First-principles data

When rhombohedral CsPt₂S₃ (R3̄m, No. 166) is calculated with r²SCAN+rVV10, the distance to the next valence band is 0.09 eV.
We ran r²SCAN+rVV10 on rhombohedral TlBiSeS (R3m, No. 160) and found that its distance to the next valence band is 1.46 eV.
When triclinic C₁₁H₈Cl₂N₂OS (P1̄, No. 2) is calculated with r²SCAN+rVV10, the distance to the next valence band is 0.06 eV.
When NaYP2O7 (P21) is calculated with r2SCAN meta-GGA, the distance to the next valence band is 0.00 eV.
When monoclinic In₂Sn₂Te₅ (C2/m, No. 12) is calculated with r²SCAN+rVV10, the distance to the next valence band is 1.02 eV.
We ran r²SCAN+rVV10 on orthorhombic Ca₂ScGaTe₅ (Cmc2₁, No. 36) and found that its distance to the next valence band is 0.00 eV.
We ran r2SCAN meta-GGA on monoclinic Cs₂Rb₃KF₆ (C2/m, No. 12) and found that its distance to the next valence band is 0.00 eV.
When tetragonal Cs₂PdI₆ (I4/mmm, No. 139) is calculated with r²SCAN+rVV10, the distance to the next valence band is 0.00 eV.